Computed values

the Ti vacancy on FeB-structured TiSi(100) with Si termination (ideal cut, lowest-energy termination) was studied in PBEsol (remark: not checked against measurements; its lowest form is Si vacancy plus Ti vacancy plus Si adatom; a lower form of the defect may exist; uses lower magnetic states in which it wasn't relaxed; this ideal face wouldn't be stable in equilibrium), where its effective formation energy (against the bulk, stoichiometric crystal at 300 °C) equals 1.02 eV.
The reaction Ge-H* + SnCl4 → Ge-Cl* + SnHCl3 on Ge(100)-(2×1) with H-Ge-Ge-H surface dimers (one H per dimer atom) (1.28 nm² cell, gas at 10 Pa) was studied in transition-state theory on rev-vdW-DF2//r²SCAN+rVV10 (remark: this method missed its lab check on sticking probabilities), where its log10 of the net rate per site in s⁻¹, ignoring competing reactions (150 °C) equals -4.5, its log10 of the net rate per site in s⁻¹, ignoring competing reactions (250 °C) equals -3.6, its log10 of the net rate per site in s⁻¹, ignoring competing reactions (350 °C) equals -2.9 and its log10 of the net rate per site in s⁻¹, ignoring competing reactions (450 °C) equals -2.5.
Within RPBE ΔSCF on r²SCAN+rVV10 geometries, a C atom (bonded to H, N and 2 C; one of 2 alike) of intact adsorbed SiH3(NiPr2) on uncovered (111) face of copper (coverage 1.14 per nm²) (remark: not checked against measurements; at best metastable, as a reacted form is lower; the hole is probably overscreened in this small cell) is found to have a core-level C 1s binding-energy shift (relative to C bonded to H, N and 2 C in gaseous SiH3(NiPr2), after adding the adsorbate-free surface's work function) of -1.03 eV.
Within transition-state theory on rev-vdW-DF2//r²SCAN+rVV10, the reaction O-H* + HfCp(NMe2)3 → O-Hf(NMe2)3* + CpH (HfCp(NMe2)3 = (cyclopentadienyl)tris(dimethylamido)hafnium) on SiOCH, modeled as methylated amorphous SiO2 with 2.8 Si-CH3 and 1.4 OH per nm² (1.45 nm² cell, gas at 10 Pa) (remark: this method missed its lab check on sticking probabilities; one patch of a glass that a learned potential made; the slab may have a lower form; with estimated vibrations) is found to have a log10 of the net rate per site in s⁻¹, ignoring competing reactions (150 °C) of -5.7, a log10 of the net rate per site in s⁻¹, ignoring competing reactions (250 °C) of -5.3, a log10 of the net rate per site in s⁻¹, ignoring competing reactions (350 °C) of -4.9 and a log10 of the net rate per site in s⁻¹, ignoring competing reactions (450 °C) of -4.7.
an isolated pair of neutral Cr and As atoms (lowest electronic state found, head-on collision, by centre-of-mass energy) was studied in scalar-relativistic CCSD(T) (remark: not checked against measurements), where its distance of closest approach (at 1 eV) equals 1.776 Å, its distance of closest approach (at 3 eV) equals 1.680 Å, its distance of closest approach (at 30 eV) equals 1.276 Å, its distance of closest approach (at 100 eV) equals 1.012 Å, its distance of closest approach (at 300 eV) equals 0.776 Å and its distance of closest approach (at 1000 eV) equals 0.541 Å.
The reaction O-[C5H13O2Si]* + Ru(EtCp)2 → O-Ru(EtCp)* + [C5H13O2Si]EtCp* (Ru(EtCp)2 = bis(ethylcyclopentadienyl)ruthenium) at a full inhibitor layer of trimethoxy(propyl)silane (bound by Si(nPr)(OMe)3 + H* → SiC5H13O2* + CH4O; 2.3 per nm²), less one molecule per cell, on hydroxylated (-111) surface of monoclinic ZrO2, with 4.5 bridging OH groups per nm² (1.33 nm² cell) was studied in r²SCAN+rVV10 (remark: not checked against measurements), where its transition-state energy (relative to the separated reactants) equals 2.69 eV, its activation barrier (from the adsorbed state) equals 3.89 eV and its reaction energy (from the separated reactants to the adsorbed products) equals 2.59 eV.
Within r²SCAN+rVV10, SiHCl3 adsorbed on NH2/NH3-terminated AlN(0001), 3 NH2 and 1 NH3 per 4 top Al atoms (coverage 1.00 per nm², intact) (remark: not checked against measurements; the slab has an unscreened polarization field) is found to have an adsorption energy (negative if bound) of -0.39 eV.
Within transition-state theory on ωB97M(2)//ωB97M-V, the gas-phase reaction SiH3(GeH3) → SiH2 + GeH4 (remark: not checked against measurements; the saddle lies below the separated products) is found to have a log10 of the high-pressure rate constant in s⁻¹ (200 °C) of -9.5, a log10 of the high-pressure rate constant in s⁻¹ (300 °C) of -5.5 and a log10 of the high-pressure rate constant in s⁻¹ (400 °C) of -2.7.
Within ωB97M-V/SMD//B3LYP-D4, the aqueous cleavage of the Si-N bond of Si(NHSiH3)(OSiH3)(OH)-NHSiH3 (a cluster model of silicon oxynitride) by acid hydrolysis with H3O⁺ (3 further explicit waters, etchant at 1 mol/L, an alternative to the lowest path found, associative path) (remark: this method missed its lab check; ωB97M-V's Si-N barriers are far below those from measured etch rates) is found to have a Gibbs energy barrier at 25 °C (largest rise from the reactants or any minimum reached first) of 52.6 kJ/mol.
The reaction N-[C4H8O]* + HfCp2Me2 → N-Hf(C5H5)2Me* + [C4H8O]Me* (HfCp2Me2 = bis(cyclopentadienyl)dimethylhafnium) at a full inhibitor layer of butanal (bound by butanal → C4H8O*; 0.9 per nm²) on a-Si3N4 surface bearing 4.3 NH2 groups and 4.3 NH groups per nm² (1.16 nm² cell, gas at 10 Pa) was studied in transition-state theory on optB88-vdW//r²SCAN+rVV10 (remark: not checked against measurements; a structure isn't fully relaxed; from a constrained structure, not a true saddle; its edge-sharing tetrahedra may be unusually reactive; one patch of a glass that a learned potential made; the final products' energy is unknown; the slab has a lower form; with estimated vibrations), where its log10 of the net rate per site in s⁻¹, ignoring competing reactions (150 °C) equals -44.1, its log10 of the net rate per site in s⁻¹, ignoring competing reactions (250 °C) equals -36.2 and its log10 of the net rate per site in s⁻¹, ignoring competing reactions (350 °C) equals -30.9.
Within r2SCAN, RuAl (Pm-3m) (in hydrostatic tension) (remark: run without spin, though a magnetic state lies lower at the highest stress; past the first instability in r2SCAN) is found to have a stiffness of the softest long-wavelength acoustic wave (at 12% mean linear strain) of 32.1 GPa.
Within PBEsol, polar orthorhombic (Pca21) HfO2 with Y on 6.25% of the cation sites and compensating vacancies on 1.56% of the O sites ((111) film at -1% biaxial strain, one quasi-random Hf30Y2O63 cell) (remark: not checked against measurements) is found to have a calculated band gap (counting any defect levels) of 3.4 eV.
Within r²SCAN + a Boltzmann size-effect model, B2 IrAl (Pm-3m) ((111) top surface, current in that plane and perpendicular to [10-1], single crystal with fully diffuse surfaces) (remark: not checked against measurements; its bulk resistivity comes from a calculation that missed its lab check) is found to have a square-wire resistivity at 295 K (5 nm wide) of 49.3 μΩ cm, a square-wire resistivity at 295 K (10 nm wide) of 28.1 μΩ cm and a square-wire resistivity at 295 K (20 nm wide) of 16.8 μΩ cm.
Within r²SCAN+rVV10//rev-vdW-DF2, NH3* → NH2* + H* on Rh(111) precovered with 6.0 N/nm² (1.01 nm² cell) (remark: the same calculation in rev-vdW-DF2 missed its lab check on clean surfaces' barriers; the layer rearranges into a lower form than its reference; the layer has a lower arrangement that the search missed; the slab's lower magnetic state isn't used) is found to have a reverse activation barrier from the separately adsorbed products of 1.16 eV.
Within B2GP-PLYP-D3(BJ)//ωB97X-D3(BJ), the gas-phase electron-impact dissociative ionization e + IrH2Cl → IrHCl⁺ + H + 2e (remark: not checked against measurements) is found to have a thermochemical threshold energy at 0 K of 12.13 eV.
Substitutional Ti on the Si site adjacent to a C vacancy in 4H-SiC (P63mc) (4H polytype, charge +1, spin 1/2, on the hexagonal site of C and the quasi-cubic site of Si, about Cs symmetry, nucleus: Ti with 3 C at 2.00 to 2.13 Å, part of the defect and with the most spin) was studied in HSE06 (remark: not checked against measurements), where its quadrupole coupling eQVzz/h of ⁴⁷Ti equals 15.1 MHz and its field-gradient asymmetry η equals 0.64.
Within RPBE//rev-vdW-DF2, Mo(NH2)Br* on the Mo/N-terminated β-Mo2N(001) surface (remark: the same calculation in rev-vdW-DF2 missed its lab check; the program warned about an electronic state) is found to have a formation energy (against Mo(s), HBr(g), NH3(g) and H2(g)) of -1.22 eV.
InP (F-43m) with Be on 3.7% of the In sites (7.3×10²⁰ cm⁻³) (periodic array of neutral dopants, at the undoped r2SCAN+rVV10 lattice, no spin-orbit coupling) was studied in HSE06 on r²SCAN geometries (remark: this method missed its lab check), where its rise of the absorption edge (undoped host with as many holes in rigid bands) equals 0.382 eV, its optical effective mass (undoped host with as many holes in rigid bands) equals 0.500 m_e and its unscreened plasma energy (undoped host with as many holes in rigid bands) equals 1.42 eV.
Interstitial Ta in GaAl7N8 (Cm) (an ordered alloy) was studied in r²SCAN with HSE06 band edges (remark: a lower state may be missing; spin-orbit coupling matters here, and is left out; less sure for a partly filled d or f shell; an unsure finite-size correction; the host's gap may be too narrow), where its transition level above valence band (+3/+1) equals 2.97 eV and its transition level below conduction band (+3/+1) equals 2.26 eV.
Within ωB97M-V with measured sublimation enthalpies and rev-vdW-DF2's formation energy of the solid, the reaction Pt(acac)2(g) + 2 SiH3Cl(g) → PtSi(s) + 2 CH3C(O)CHCCH2(g) + SiCl2(g) + 2 H2(g) + 2 H2O(g) (acac: acetylacetonate) (remark: this method missed its lab check) is found to have a reaction enthalpy at 298 K of 1.42 eV.
HfCl4 adsorbed on Si(100)-(2×1), with one NH2 and one H on each dimer, and every NH2 on the same side of the row (coverage 0.85 per nm², intact) was studied in r²SCAN+rVV10, where its deformation energy of the surface equals 0.45 eV, its deformation energy of the adsorbate equals 0.79 eV, its interaction energy of the deformed adsorbate and surface equals -3.07 eV, its nonlocal dispersion term of the adsorption energy equals -0.44 eV, its zero-point energy change on adsorption equals 0.02 eV and its highest harmonic wavenumber of the adsorbate equals 349 cm-1.
Within rev-vdW-DF2, the reaction AlH3(N(CH3)3)* → AlH2(N(CH3)3)* + H* on Al/Ni-terminated NiAl(110) precovered with 22.4 Ni per nm² (0.94 nm² cell) (remark: this method missed its lab check on clean surfaces' barriers; a bond is so stretched that an adsorbate may be little more than its pieces; an adsorbed state may be short-lived; it may split as it lands) is found to have an activation barrier from the adsorbed reactant of 0.01 eV.
wurtzite AlN with Gd on 4.17% of the cation sites (stress-free, one quasi-random Al46Gd2N48 cell) was studied in PBEsol (remark: the same calculation in r2SCAN+rVV10 missed its lab check), where its electromechanical coupling kt² equals 8.0 %.
SiCl4 adsorbed on bare In0.5Ga0.5As(110) (coverage 0.69 per nm², reacted: split into SiCl3 (on As) and Cl (on Ga), 1 Si-Cl bond opened) was studied in RPBE-D3//r²SCAN+rVV10 (remark: the same calculation in r2SCAN+rVV10 missed its lab check; the alloy is an ordered stand-in; other products may be lower), where its reactive adsorption energy from the gas (negative if exothermic) equals -1.25 eV.